Task: estimate the rev-vdW-DF2 result for the reaction RhO(Cp)* → Rh(Cp)* + O* on Rh(100) (remark: the barrier may be far too high, as the path may not begin at the reactant's lowest pose).
Answer: Rh-O separation at the saddle point for the dissociating bond 2.33 angstrom, ν‡ (magnitude of the imaginary frequency, fixed slab) 178 cm⁻¹, net charge on the adsorbate at the saddle point (Bader partitioning) -0.81 e and zero-point energy correction to the forward activation energy -0.04 eV